Calculated properties

cubic CdHe2HfF6 (Fm-3m) / r²SCAN / mean electron mass 0.80 m_e
orthorhombic Ga2BSb3 (Imm2) / GGA-PBEsol / lowest optical phonon at the zone centre (negative if imaginary) 52.30 cm⁻¹
Ruddlesden-Popper Ba2ZrO4 (I4/mmm), at 12 GPa / GGA-PBEsol (remark: without LO-TO splitting) / top optical phonon 620 cm-1
Pb3Sn3Se2S4 (P1) / LDA (remark: doubtful: it includes the strain energy of another functional's geometry) / energy of formation -0.46 eV/atom